{"compound": "(100)-oriented Y2Sb surface", "space_group": "I4/mmm", "system": "8.7 Å film", "method": "DFT (PBEsol)", "D(E) averaged from about 0.2 eV below to about 0.2 eV above E_F [states/eV per atom]": 1.442}
{"compound": "(110)-oriented CsPSSe2 surface", "space_group": "Immm", "system": "11.4 Å film", "method": "HISS", "electron affinity (EA) [eV]": 2.9}
{"compound": "LaYAuSi3", "space_group": "Fmmm", "system": "Ca at the La position (Ca_{La}), 1 in 4", "method": "WC", "D(E) averaged from about 0.4 eV below to about 0.4 eV above E_F [states/eV per atom]": 0.359}
{"compound": "Pt2NiTe6", "space_group": "P-31m", "method": "PBEsol+DMFT", "largest local d moment surviving at long times in the paramagnet [μ_B]": 0.140, "maximum short-time (τ = 0) d-shell moment [μ_B]": 1.030, "m*/m_band": 1.123}